Crystal	System	Theory	Remark	Share of sites whose stable charge is +2 [%]	Share of sites whose stable charge is 0 [%]
oxygen vacancy (V_O) in amorphous indium titanium oxide with In:Ti = 5:1	no. of sampled sites that can trap electrons: 19, Fermi level position: CBM	DFT (r2SCAN)	a learned potential made the glass; not checked against measurements; single trapped electrons weren't searched, and may be lower in hybrids	95	5